EuRhTeO6 (P-31c); r²SCAN; EFG tensor eigenvalue Vzz for Rh: -3.01 ×10²¹ V/m²; asymmetry parameter η of the Rh EFG tensor: 0.32; EFG tensor eigenvalue Vzz for Te: 5.31 ×10²¹ V/m²; asymmetry parameter η of the Te EFG tensor: 0.02; EFG tensor eigenvalue Vzz for O: -10.9 ×10²¹ V/m²; asymmetry parameter η of the O EFG tensor: 0.72
CaHfPt (P4/nmm, #129); r²SCAN; avg. Bader charge (Ca): 1.36 e; avg. Bader charge (Hf): 1.45 e; avg. Bader charge (Pt): -2.81 e
Ca₂ScPaN₄ (P2/m, #10); r²SCAN; me* (DOS): 0.67 m₀; effective density of states for electrons at room temperature: 1.4e+19 cm^-3; energy of the next conduction band above the lowest one: 0.95 eV; hole effective mass: 1.1 m₀; valence band DOS mass: 1.2 m₀; NV (300 K): 3.4e+19 cm^-3
UGeI₆ (C2/m, #12); r²SCAN+rVV10 shifted to the HSE06 gap; computed absorption edge offset above Eg: 0.23 eV; photon energy at which the direct absorption coefficient reaches 10 μm⁻¹: 3.36 eV; direct optical absorption coefficient α at λ = 589 nm: 0.00 per μm; ideal solar cell efficiency η (thickness L = 0.5 μm, direct absorption): 10.9 %
BaCaZnP₂ (Cmc2₁, #36); HSE06; computed smallest direct gap: 1.33 eV; computed Eg (with SOC): 1.18 eV
Sr₆Ga₅ (Immm, #71); r²SCAN; average Bader volume per Sr atom: 23.1 Å3; average Bader volume per Ga atom: 42.8 Å3
CrP₂O₇ (P2₁/c, #14); HSE06; computed Eg: 2.1 eV
Zr₂Co₂Pt (P4/mbm, #127); r²SCAN; elastic modulus c11: 237 GPa; elastic modulus c12: 121 GPa; elastic modulus c13: 133 GPa; elastic modulus c33: 206 GPa; elastic modulus c44: 76.9 GPa; elastic modulus c66: 67.5 GPa